Calculated properties

ThNi5 (P6/mmm)
functional: DFT-r2SCAN
minimum Ni–Ni interatomic distance: 2.43 Å
distance between the nearest thorium and nickel atoms: 2.83 Å

Ag6Ga2Sn (C2/c)
functional: DFT-r2SCAN
distance between the nearest silver and gallium atoms: 2.70 Å
distance between the nearest silver and tin atoms: 2.87 Å

Cu5GaP (P4/mmm)
functional: DFT-r2SCAN
distance between the nearest copper and phosphorus atoms: 2.33 Å
minimum Cu–Cu interatomic distance: 2.57 Å
distance between the nearest copper and gallium atoms: 2.57 Å

Y2Cu7Zn3 (P2/m)
functional: DFT-r2SCAN
minimum Cu–Cu interatomic distance: 2.50 Å
distance between the nearest copper and zinc atoms: 2.50 Å
distance between the nearest yttrium and copper atoms: 2.87 Å

YNi4Sn (F-43m)
functional: DFT-r2SCAN
minimum Ni–Ni interatomic distance: 2.46 Å
distance between the nearest nickel and tin atoms: 2.90 Å
distance between the nearest yttrium and nickel atoms: 2.90 Å

C12H14ClN5O2S (P-1)
functional: r2SCAN+rVV10
distance between the nearest carbon and sulfur atoms: 1.67 Å
distance between the nearest carbon and chlorine atoms: 1.75 Å

MnCo5Pt6 (P2/m)
functional: DFT-r2SCAN
distance between the nearest cobalt and platinum atoms: 2.63 Å
minimum Co–Co interatomic distance: 2.64 Å
distance between the nearest manganese and platinum atoms: 2.68 Å

Fr2CrAs2 (Ibam)
functional: r2SCAN+rVV10
distance between the nearest chromium and arsenic atoms: 2.42 Å
distance between the nearest francium and arsenic atoms: 3.70 Å

CeUO5 (C2/c)
functional: DFT-r2SCAN
distance between the nearest uranium and oxygen atoms: 2.00 Å
distance between the nearest cerium and oxygen atoms: 2.16 Å

YScH2Cl4 (P-6m2)
functional: r2SCAN+rVV10
distance between the nearest scandium and hydrogen atoms: 2.08 Å
distance between the nearest yttrium and hydrogen atoms: 2.08 Å
distance between the nearest scandium and chlorine atoms: 2.66 Å
distance between the nearest yttrium and chlorine atoms: 2.75 Å

Co2Cr3O12 (Pbcn)
functional: r2SCAN+U
distance between the nearest chromium and oxygen atoms: 1.62 Å
distance between the nearest cobalt and oxygen atoms: 1.85 Å

CaFeV(P2O7)2 (P1)
functional: r2SCAN+U
distance between the nearest phosphorus and oxygen atoms: 1.49 Å
distance between the nearest vanadium and oxygen atoms: 1.92 Å
distance between the nearest iron and oxygen atoms: 1.95 Å
distance between the nearest calcium and oxygen atoms: 2.33 Å

Rb2CdGeBr6 (R-3)
functional: r2SCAN+rVV10
distance between the nearest cadmium and bromine atoms: 2.75 Å
distance between the nearest germanium and bromine atoms: 2.76 Å
distance between the nearest rubidium and bromine atoms: 3.44 Å

La5Ag2Si2 (Cmce)
functional: DFT-r2SCAN
minimum Si–Si interatomic distance: 2.49 Å
distance between the nearest lanthanum and silicon atoms: 3.19 Å
distance between the nearest lanthanum and silver atoms: 3.20 Å

La3Al2Sn4 (C2/m)
functional: DFT-r2SCAN
distance between the nearest aluminum and tin atoms: 2.69 Å
distance between the nearest lanthanum and aluminum atoms: 3.22 Å
distance between the nearest lanthanum and tin atoms: 3.26 Å

Fr3OsH7 (Fmm2)
functional: DFT-r2SCAN
distance between the nearest osmium and hydrogen atoms: 1.67 Å
distance between the nearest francium and hydrogen atoms: 2.96 Å

CsZnPO4 (Pna21)
functional: DFT-r2SCAN
distance between the nearest phosphorus and oxygen atoms: 1.53 Å
distance between the nearest zinc and oxygen atoms: 1.93 Å
distance between the nearest cesium and oxygen atoms: 3.03 Å

Na2SmBiSe4 (P2/m)
functional: r2SCAN+rVV10
distance between the nearest samarium and selenium atoms: 2.92 Å
distance between the nearest bismuth and selenium atoms: 2.94 Å
distance between the nearest sodium and selenium atoms: 3.00 Å

Y3RhIr2InSn2 (Amm2)
functional: DFT-r2SCAN
distance between the nearest rhodium and tin atoms: 2.72 Å
distance between the nearest rhodium and indium atoms: 2.78 Å
distance between the nearest iridium and tin atoms: 2.82 Å
distance between the nearest yttrium and iridium atoms: 2.96 Å

CsPbYI6 (P312)
functional: r2SCAN+rVV10
distance between the nearest yttrium and iodine atoms: 3.04 Å
distance between the nearest lead and iodine atoms: 3.21 Å
distance between the nearest cesium and iodine atoms: 3.75 Å

Sc6MnNi5 (Pmma)
functional: DFT-r2SCAN
distance between the nearest scandium and nickel atoms: 2.62 Å
distance between the nearest scandium and manganese atoms: 2.81 Å

Tl3Au2Br7 (I4/mmm)
functional: r2SCAN+rVV10
distance between the nearest gold and bromine atoms: 2.63 Å
distance between the nearest thallium and bromine atoms: 3.17 Å

Sc3Te2Se (C2/m)
functional: DFT-r2SCAN
distance between the nearest scandium and selenium atoms: 2.68 Å
distance between the nearest scandium and tellurium atoms: 2.88 Å

LaBi2Cu2O4Te2 (I4/mmm)
functional: r2SCAN+rVV10
distance between the nearest bismuth and oxygen atoms: 2.25 Å
distance between the nearest lanthanum and oxygen atoms: 2.50 Å
distance between the nearest copper and tellurium atoms: 2.60 Å

Sr2MgBiSb (Cmc21)
functional: r2SCAN+rVV10
distance between the nearest magnesium and antimony atoms: 2.84 Å
distance between the nearest magnesium and bismuth atoms: 3.02 Å
distance between the nearest strontium and antimony atoms: 3.26 Å

Li8NpO6 (R-3)
functional: r2SCAN+U
distance between the nearest lithium and oxygen atoms: 1.88 Å
distance between the nearest neptunium and oxygen atoms: 2.25 Å

Sc2HfSi2 (P4/mbm)
functional: DFT-r2SCAN
minimum Si–Si interatomic distance: 2.48 Å
distance between the nearest scandium and silicon atoms: 2.77 Å
distance between the nearest hafnium and silicon atoms: 2.78 Å

C11H11N9O3 (P-1)
functional: r2SCAN+rVV10
distance between the nearest hydrogen and nitrogen atoms: 1.01 Å
distance between the nearest carbon and hydrogen atoms: 1.08 Å
distance between the nearest carbon and oxygen atoms: 1.21 Å
minimum N–N interatomic distance: 1.27 Å
distance between the nearest carbon and nitrogen atoms: 1.32 Å

Y4MgAg2Zn (R-3m)
functional: DFT-r2SCAN
distance between the nearest yttrium and zinc atoms: 3.01 Å
distance between the nearest yttrium and silver atoms: 3.07 Å
distance between the nearest yttrium and magnesium atoms: 3.22 Å

MgMnTaO6 (P42nm)
functional: r2SCAN+U
distance between the nearest manganese and oxygen atoms: 1.87 Å
distance between the nearest tantalum and oxygen atoms: 1.95 Å
distance between the nearest magnesium and oxygen atoms: 2.02 Å

Ce4U2O11 (C2)
functional: r2SCAN+U
distance between the nearest uranium and oxygen atoms: 2.22 Å
distance between the nearest cerium and oxygen atoms: 2.30 Å

CaMn5Cl12 (C2/m)
functional: r2SCAN+U+rVV10
distance between the nearest manganese and chlorine atoms: 2.54 Å
distance between the nearest calcium and chlorine atoms: 2.70 Å